Simulation summary

r2SCAN meta-GGA predicts that Mo diffusion along the coincidence interface of Ru(0001) with N-terminated TiN(111) (matched at 16:13 surface cells, rotated by 13.9°, TiN strained by 0.3% and 0.3%) (remark: this method missed its lab check; an idealized interface) has a migration barrier of the pair of substitutional Mo and a vacancy on Ru sites (along [2-1-10]) of 2.58 eV and a migration barrier of the pair of substitutional Mo and a vacancy on Ru sites (along [01-10]) of 2.58 eV.